Crystal; Symmetry; Method; Remark; Result
Dy8CoGa3; P63mc; r²SCAN; "4f levels left out; 4f moments left out"; "dE_g/dP -10.0 meV/GPa; calculated band gap volume deformation potential 0.57 eV; calculated dE_g^dir/d ln V 0.57 eV; log-log slope of magnetic moment versus volume 14.8; inverse volume compressibility 57.2 GPa"
B2 HfRh; -; r²SCAN; -; "absorptive part of the interband relative permittivity at 3 eV 7.7; absorptive part of the interband relative permittivity at 5 eV 13"
Sc6CoRh5; Cmmm; r²SCAN; -; incompressibility 141 GPa
Cs₂I₅PaS; I4mm; r2SCAN+rVV10; -; energy separation between the two highest valence bands 0.00 eV